Computed values

compound & symmetry & system & method & result \\
\hline
MgHg$_2$Se$_2$S & #36 & C interstitial & r2SCAN & volume that one added C atom takes up 19.4 Å³; change of the cell's net moment with one C atom added 1.88 μB \\
Cu$_2$ZnGeTeS$_3$ & #8 & - & r2SCAN & density 4.96 g/cm³; energy above competing phases 52 meV/atom; cohesive energy 3.47 eV/atom \\
ZrBi$_2$ & #58 & - & r2SCAN+rVV10 & surface energy of the lowest termination of the easiest face 0.57 J/m² \\
Mg$_2$IrCu$_3$ & #166 & - & PBEsol & volume 14.3 Å³ per atom \\